Calculated properties

Task: estimate the PBEsol, on the structure from r2SCAN result for RaN6 (C2/m).
Answer: ε∞ (PBEsol) 2.9

Task: estimate the HSE06 result for CuLi3S2 (R-3c).
Answer: computed energy band gap 3.9 eV